Calculated properties

| compound | symmetry | system | theory | result |
|---|---|---|---|---|
| BAlAs2 | Pmm2 | -3% biaxial strain in the (001) plane | DFT-HSE06 | lowest q = 0 optical phonon frequency ν_opt (minus sign if imaginary) 63.06 1/cm |
| trigonal Nb2SrCaBa2O9 | No. 164 | - | DFT-PBEsol | average electron effective mass 0.90 m0 |